Computed values

HSE06 run on monoclinic HfO2 (P21/c), interstitial Ru, in its lowest form at each charge (remark: the supercell may bias an open shell's anisotropy; not checked against measurements) finished: strain derivative of the defect formation energy, dE_f/dε, for biaxial tension in the (001) plane, q = +1, E_F at the VBM = -162 meV/%, formation energy change per unit tensile strain under [100] uniaxial stress, q = +1, E_F at the valence band maximum = -71 meV/%
HSEsol run on monoclinic InGaZnO4 (IGZO) (P2/m), Zn–Li defect pair (Zn_Ga–Li_Zn), cation-ordered cell, minimum-energy defect configuration for every charge state (remark: the supercell may bias an open shell's anisotropy; not checked against measurements) finished: strain derivative of the defect formation energy, dE_f/dε, for biaxial tension in the (001) plane, q = +1, E_F at the VBM = 9 meV/%, formation energy change per unit tensile strain under [100] uniaxial stress, q = +1, E_F at the valence band maximum = 0 meV/%
DD-r2SCAN run on alpha-quartz silicon dioxide (P3_221), B–As defect pair (B_Si–As_Si), most favourable atomic arrangement for each defect charge (remark: the supercell may bias an open shell's anisotropy; not checked against measurements) finished: strain derivative of the defect formation energy, dE_f/dε, for biaxial tension in the (001) plane, q = +1, E_F at the VBM = 88 meV/%, dE_f/dε for uniaxial stress ∥ [100] (ε > 0 in tension, q = +1, E_F = E_VBM, min. over orientations) = 26 meV/%, upper limit over orientations of the formation energy vs. tensile strain slope, uniaxial stress along [100], charge +1, Fermi energy at the valence band edge = 46 meV/%
HSE06 run on α-aluminum oxide, Au replacing Al (Au_Al), most favourable atomic arrangement for each defect charge (remark: the supercell may bias an open shell's anisotropy; not checked against measurements) finished: strain derivative of the formation energy in charge state 0 under tensile biaxial strain in the (001) plane = -291 meV/%, strain coefficient of the formation energy for uniaxial stress along [100], tension positive, charge state q = 0 = -102 meV/%
HSE06 run on β-silicon nitride (P6_3/m), Re replacing Si (Re_Si), most favourable atomic arrangement for each defect charge (remark: the supercell may bias an open shell's anisotropy; not checked against measurements) finished: strain derivative of the defect formation energy, dE_f/dε, for biaxial tension in the (001) plane, q = +1, E_F at the VBM = -131 meV/%, dE_f/dε for uniaxial stress ∥ [100] (ε > 0 in tension, q = +1, E_F = E_VBM, min. over orientations) = -103 meV/%, upper limit over orientations of the formation energy vs. tensile strain slope, uniaxial stress along [100], charge +1, Fermi energy at the valence band edge = 21 meV/%
HSE06 run on baddeleyite (zirconium dioxide), Li replacing Zr (Li_Zr), most favourable atomic arrangement for each defect charge (remark: a doubtful state; the supercell may bias an open shell's anisotropy; not checked against measurements) finished: strain derivative of the formation energy in charge state 0 under tensile biaxial strain in the (001) plane = -36 meV/%, strain coefficient of the formation energy for uniaxial stress along [100], tension positive, charge state q = 0 = -65 meV/%
DD-r2SCAN run on rutile GeO2 (P42/mnm), Ru on Ge's site, in its lowest form at each charge (remark: the supercell may bias an open shell's anisotropy; not checked against measurements) finished: strain derivative of the formation energy in charge state 0 under tensile biaxial strain in the (001) plane = -38 meV/%, strain coefficient of the formation energy for uniaxial stress along [100], tension positive, charge state q = 0 = -10 meV/%
r²SCAN run on MgO (magnesia), Tc replacing Mg (Tc_Mg), most favourable atomic arrangement for each defect charge (remark: the supercell may bias an open shell's anisotropy; not checked against measurements) finished: strain derivative of the defect formation energy, dE_f/dε, for biaxial tension in the (001) plane, q = +2, E_F at the VBM = -82 meV/%, formation energy change per unit tensile strain under [110] uniaxial stress, q = +2, E_F at the valence band maximum = -39 meV/%
r²SCAN run on bixbyite indium(III) oxide, Fe replacing In (Fe_In), most favourable atomic arrangement for each defect charge (remark: the supercell may bias an open shell's anisotropy; not checked against measurements) finished: minimum dE_f/dε over defect orientations for biaxial tensile strain in the (001) plane, charge state 0 = 71 meV/%, maximum dE_f/dε over defect orientations for biaxial tensile strain in the (001) plane, charge state 0 = 75 meV/%, rate of change of the formation energy with uniaxial-stress tensile strain along [110], q = 0, lowest value over orientations = 18 meV/%, highest slope of formation energy vs. tensile strain among defect orientations, uniaxial stress along [110], charge 0 = 30 meV/%
HSE06 run on beta-gallium(III) oxide (C2/m), Mg–C defect pair (Mg_Ga–C_O), most favourable atomic arrangement for each defect charge (remark: the pair may not be bound; the supercell may bias an open shell's anisotropy; not checked against measurements) finished: strain derivative of the defect formation energy, dE_f/dε, for biaxial tension in the (001) plane, q = -2, E_F at the VBM = -220 meV/%, formation energy change per unit tensile strain under [100] uniaxial stress, q = -2, E_F at the valence band maximum = -66 meV/%
HSE06 run on sinoite (disilicon dinitride oxide), H–vacancy defect pair (H_i–Va_O), most favourable atomic arrangement for each defect charge (remark: the supercell may bias an open shell's anisotropy; not checked against measurements) finished: strain derivative of the defect formation energy, dE_f/dε, for biaxial tension in the (001) plane, q = -2, E_F at the VBM = 53 meV/%, formation energy change per unit tensile strain under [100] uniaxial stress, q = -2, E_F at the valence band maximum = 30 meV/%
HSE06 run on CaF2 (Fm-3m), O on F's site next to interstitial H, in its lowest form at each charge (remark: the supercell may bias an open shell's anisotropy; not checked against measurements) finished: lower bound over defect orientations of the formation energy change per unit tensile biaxial strain in the (001) plane, charge +1, Fermi level at VBM = -93 meV/%, max. slope of formation energy vs. (001) biaxial tensile strain across orientational variants of the defect, q = +1, E_F = VBM = -16 meV/%, dE_f/dε for uniaxial stress ∥ [110] (ε > 0 in tension, q = +1, E_F = E_VBM, min. over orientations) = -55 meV/%, upper limit over orientations of the formation energy vs. tensile strain slope, uniaxial stress along [110], charge +1, Fermi energy at the valence band edge = 18 meV/%
r²SCAN run on monoclinic HfZrO4 (HZO) (Pc), Co replacing Hf (Co_Hf), chemically ordered alloy, most stable configuration at every charge state (remark: the supercell may bias an open shell's anisotropy; not checked against measurements) finished: strain derivative of the defect formation energy, dE_f/dε, for biaxial tension in the (001) plane, q = -2, E_F at the VBM = -15 meV/%, formation energy change per unit tensile strain under [100] uniaxial stress, q = -2, E_F at the valence band maximum = 35 meV/%
HSEsol run on rutile SnO2 (P42/mnm), Cu on Sn's site, in its lowest form at each charge (remark: the supercell may bias an open shell's anisotropy; not checked against measurements) finished: strain derivative of the defect formation energy, dE_f/dε, for biaxial tension in the (001) plane, q = -1, E_F at the VBM = 56 meV/%, formation energy change per unit tensile strain under [100] uniaxial stress, q = -1, E_F at the valence band maximum = 11 meV/%